TaV2N in C2/m, (001) surface, 11.2 Å film / r2SCAN meta-GGA (remark: doubtful) / net moment 0.27 μB per atom
Li<sub>2</sub>AlGaTe<sub>4</sub> in Pc / DFT (PBEsol) / mean distance from Te to its 4 nearest neighbours 2.681 Å
MgTi<sub>5</sub>N<sub>6</sub> in C2/m / r2SCAN meta-GGA / volume 9.5 Å³ per atom
Sb<sub>4</sub>In<sub>2</sub>SeS<sub>7</sub>Cl<sub>2</sub> in P1 / PET-OMAD-S (machine-learned potential) / volume 22.2 Å³ per atom
ScNi2Al2 in P4/nmm, Ta substituting for Sc, 1 in 8 / r2SCAN meta-GGA / substitution energy 1.56 eV
Y3ScAl4 in P4/mmm / AM05 (remark: doubtful: it includes the strain energy of another functional's geometry) / energy of formation -0.43 eV per atom
GdCuO<sub>3</sub> in Pnma, (100)-oriented surface, 12.5 Å film / HISS / net moment 1.40 μB per atom
Ag2CuTiS4 in I-42m, Cr substituting for Ti, 1 in 4 / SG4 / density of states within about 0.4 eV of the Fermi level 0.473 states/eV per atom
ZrPt<sub>2</sub>Se<sub>5</sub>Te in Cm, atomically thin sheet, 1 layer / rVV10 / cleavage energy 0.41 J/m²
B<sub>8</sub>C<sub>4</sub>SeS<sub>3</sub> in C2 / r2SCAN meta-GGA / volume 9.1 Å³ per atom
Hf<sub>2</sub>FeIr<sub>2</sub>CuGa<sub>2</sub> in P-4m2, neutral vacant Ir site (site 1 of 2), 32-atom cell, from the pure elements / r2SCAN meta-GGA / defect formation energy 2.15 eV
CsCrTe2 in R3m, neutral Cr vacancy, 28-atom cell / r2SCAN meta-GGA / mean outward shift of the defect site's first shell of neighbours 0.165 Å / largest shift of a host atom 0.227 Å
Sc3Te4 in Cmmm, V substituting for Sc (site 1 of 2), 1 in 12 / HSE06 hybrid DFT / density of states within about 0.4 eV of the Fermi level 0.265 states/eV per atom / spin polarisation near the Fermi level -2.72 % / net spin moment of the cell 2.756 μB / largest spin moment on one atom 2.758 μB
Nb6Mo5Cu in Immm / BEEF-vdW / density of states within about 0.4 eV of the Fermi level 0.738 states/eV per atom
alpha-PbO2-type germania / DFT-LDA / calculated widest gap near the Fermi level 1.843 eV / calculated gap between filled and empty levels 1.843 eV [observed: GeO2 (rutile, P42/mnm): optical gap 5.35 eV (direct-allowed transition)]
Ba2AuN(11-20) surface in R3m, #160, 4.0 Å thick / r2SCAN meta-GGA / ionization potential 2.75 eV
beta-strontium cyanamide, (11-20)-oriented surface, 7.9 Å film / HSE06 hybrid DFT / electron affinity 1.27 eV
Ba<sub>3</sub>Sr in P-6m2, (11-20)-oriented surface, 4.3 Å film / r2SCAN meta-GGA / work function 2.31 eV
double perovskite Bi<sub>2</sub>MnNiO<sub>6</sub> in P2<sub>1</sub>/c / r²SCAN+rVV10 / largest spin moment on one atom 2.747 μB
Rb<sub>2</sub>Zn<sub>3</sub>S<sub>4</sub> in Ibam, neutral vacant Rb site, 36-atom cell / HSE06 hybrid DFT / calculated widest gap near the Fermi level 3.830 eV / calculated gap between filled and empty levels 0.000 eV
MgCdZnSe<sub>3</sub> in Imm2 / r²SCAN+D3(BJ) / calculated band gap 1.91 eV
Sr3GeO in Imma, As substituting for Ge, 1 in 8 / DFT-LDA (remark: doubtful) / net spin moment of the cell 0.002 μB / largest spin moment on one atom 0.000 μB
ZrNiSi in P6<sub>3</sub>mc / HSE06 hybrid DFT / density of states within about 0.2 eV of the Fermi level 0.197 states/eV per atom
CaY3 in P-6m2, (11-20) surface, 3.6 Å film / HISS (remark: doubtful: the cells may differ in a second way, such as a distortion that only some of them made, so their differences needn't come from the stated change) / work function 2.72 eV
YRhAuAg in Pmmm, Li-on-Ag substitution, 1 in 8 / r²SCAN-L (remark: doubtful: it includes the strain energy of another functional's geometry) / substitution energy -0.32 eV
ScRh<sub>2</sub>CoC in P4/mmm, Ni-on-Co substitution, 1 in 6 / HISS / density of states within about 0.4 eV of the Fermi level 0.185 states/eV per atom
RbMo3Se3(10-10) surface in P63/m, #176, 8.0 Å thick / HSE06 hybrid DFT (remark: doubtful) / work function 3.07 eV
RhPtCu<sub>4</sub> in P4/mmm, (110)-oriented surface, 5.7 Å film / DFT (PBEsol) / surface energy 2.09 J/m²
Fe<sub>2</sub>PtNi<sub>5</sub> in R3m / SevenNet-0 (machine-learned potential) / bulk modulus 223 GPa
TiMnRuSn in F-43m, (110) surface, 6.5 Å film / MVS (remark: doubtful) / calculated band gap 0.00 eV
Y2RhSi2, (100) film, about 13 Å thick (on the ordered crystal's own axes) / N12 / work function 3.09 eV
Ni3CuAl4 in Pmmm, Ga substituting for Al (next to 8 Ni), 1 in 16 / HSE06 hybrid DFT / substitution energy 0.54 eV